Computed values

We ran r²SCAN on anti-ThCr2Si2-type Gd2BiO2 and found that its field gradient Vzz (Gd) is 9.74 ×10²¹ V/m², its field gradient's asymmetry (Gd) is 0.00, its quadrupole coupling size (Gd) is 299 MHz, its highest NQR line (Gd) is 150 MHz, its field gradient Vzz (Bi) is -80.4 ×10²¹ V/m² and its field gradient's asymmetry (Bi) is 0.00.